First-principles data

B on Si's site next to interstitial Si in diamond cubic Si (Fd-3m) (charge 0, spin 1/2, about Cs symmetry, nucleus: Si with 4 Si at 2.35 to 2.36 Å, 5.61 Å from the atom with the most spin, mean of 2 alike) was studied in DD-PBE0 on HSE06 geometries (remark: this charge is never the stable one), where its Voronoi spin population of the atom equals 0.021 electrons.

A silicon vacancy defect neighboring a phosphorus-on-silicon substitution (Vac_Si–P_Si) in 4H-carborundum (P6₃mc) (4H polytype, charge 0, spin 3/2, on the hexagonal site of Si and the quasi-cubic site of Si, about Cs symmetry, nucleus: Si with 4 C at 1.84 to 1.91 Å, 1.84 Å from the atom with the most spin, mean of 2 alike) was studied in r²SCAN on HSE06 geometries, where its Voronoi spin population of the atom equals 0.008 electrons.